Simulation summary

r²SCAN predicts that tetragonal Gd6Cu2ZnAg3 in I4mm, tetragonal has an elastic constant C13 of 58.23 GPa, an elastic constant C33 of 85.38 GPa, an elastic constant C44 of 32.01 GPa, a maximum local spin moment of 7.336 μ_B, a Voigt-Reuss-Hill Poisson ratio ν_VRH of 0.349 and a longitudinal sound speed in the polycrystalline material of 3.334 km/s.
optB88-vdW predicts that trigonal TiSnPtS6 in P-31c, trigonal (remark: doubtful: it includes the strain energy of another functional's geometry) has a formation enthalpy of -0.9 eV atom⁻¹.
LAK predicts that rhombohedral PbB2SnO6 in R-3, rhombohedral has a cell volume per atom of 12 Å3/atom.
B3LYP predicts that rhombohedral Pb3CdS2Se2 in R-3m, rhombohedral has a calculated minimum direct energy gap of 1.535 eV.
r²SCAN gives orthorhombic Sr3Ni2O5 in Cmmm, orthorhombic a cell volume per atom of 14 Å3/atom.
PET-OMat-S (machine-learned potential) gives cubic FeTi2S4 in F-43m, cubic (+1.5% biaxial strain in the (111) plane) an energy relative to the unstrained structure of 3.114 meV per atom and an average in-plane stress (σxx + σyy)/2 (tensile > 0) of 1.810 GPa.
r²SCAN predicts that tetragonal PtNi2Si6 in I4/mmm, tetragonal has a formation enthalpy of -0.4 eV atom⁻¹.
MACE-MPA-0 (machine-learned potential) predicts that hexagonal CaMg6Lu in P-6m2, hexagonal has a formation enthalpy of 0.0 eV atom⁻¹.
r2SCAN-L predicts that rhombohedral In2SSe2 in R3m, rhombohedral (on the lattice of Sb2SSe2) has a calculated Eg of 0.6 eV.
vdW-DF3-opt2 predicts that CaAgBi in P63mc (at 2 GPa) has a cell volume per atom of 25 Å3/atom.
GGA-PBEsol predicts that Heusler TaCo2Al (+1% biaxial strain in the (001) plane) has a ρ_calc of 10.44 g/cm^3, a mean nearest-neighbour distance of 2.563 Å, a shortest Co nearest-neighbour distance of 2.563 Å, a distance from cobalt to the furthest atom in its first coordination sphere of 2.563 Å and a (001) out-of-plane strain of -0.991 %.
HSE06 predicts that trigonal MoNbSeTe3 in P3m1, trigonal (on the lattice of MoVSeTe3) has a net magnetic moment μ of 0.2 μB/atom.